BaAsO3 [Fm-3m] by r²SCAN → heat of formation -2.0 eV/atom
tetragonal Sb4AlP4As [I-4m2, tetragonal] by r²SCAN → heat of formation 0.2 eV/atom
tetragonal WO3 [P-421m, tetragonal] by HSE06 → heat of formation -2.1 eV/atom [observed: WO3 (P21/c): formation enthalpy -201.45 kcal/mol (298 K, yellow form)]
tetragonal ZnS [P42/mnm, tetragonal] by r2SCAN+D3(BJ)-ATM → heat of formation -1.0 eV/atom [observed: ZnS (phase not stated): formation enthalpy -202.9 kJ/mol, or -1.051 eV/atom (298 K)]
cubic Rb2CaMgF6 [Fm-3m, cubic] by rev-vdW-DF2 → heat of formation -3.5 eV/atom
trigonal CsSrInI6 [P312, trigonal] by PBEsol → heat of formation -1.3 eV/atom
tetragonal La3FeIn [P4mm, tetragonal] by PBEsol → heat of formation -0.2 eV/atom
rhombohedral Al6GaP4As3 [R3m, rhombohedral] by r2SCAN+D3(BJ)-ATM → heat of formation -0.6 eV/atom
orthorhombic CsAgCdSe2 [Cmme, orthorhombic] by r²SCAN → heat of formation -0.9 eV/atom
hexagonal BaPd2Al3 [P6/mmm, hexagonal] by HSE06 (remark: doubtful: it includes the strain energy of another functional's geometry) → heat of formation -0.7 eV/atom
tetragonal Zn3S2Te [I-4m2, tetragonal] by LDA → heat of formation -0.7 eV/atom
B19 MoRh by LAK → heat of formation -0.1 eV/atom
scheelite ScVO4 by OFR2 → heat of formation -3.0 eV/atom
PbSnS2 [Amm2] by r2SCAN+rVV10 → heat of formation -0.6 eV/atom
LaGeN2F [Cmcm] by PBEsol → heat of formation -1.2 eV/atom
monoclinic SrZnTeO5 [C2/c, monoclinic] by SevenNet-0 (machine-learned potential) → heat of formation -1.8 eV/atom
orthorhombic CaTaO3 [Imma, orthorhombic] by GAM → heat of formation -2.3 eV/atom
orthorhombic CuGaSeTe [I212121, orthorhombic] by PET-MAD-S 1.6 (machine-learned potential) → heat of formation -0.4 eV/atom
cubic TiNiCuAl [F-43m, cubic] by PBEsol → heat of formation -0.5 eV/atom
monoclinic Fr2Rb2Ag4Te3Se [Cm, monoclinic] by r²SCAN → heat of formation -0.8 eV/atom
hexagonal NbPdGe [P-6m2, hexagonal] by PET-OMat-S (machine-learned potential) → heat of formation -0.4 eV/atom
cubic Sr2AlAsO6 [Fm-3m, cubic] by RPA@r2SCAN (remark: doubtful: it includes the strain energy of another functional's geometry) → heat of formation -2.8 eV/atom
tetragonal Na2Cd2F4BrCl [I4mm, tetragonal] by PBEsol → heat of formation -2.0 eV/atom
orthorhombic MnCuPtAu [Pmmm, orthorhombic] by r²SCAN → heat of formation -0.4 eV/atom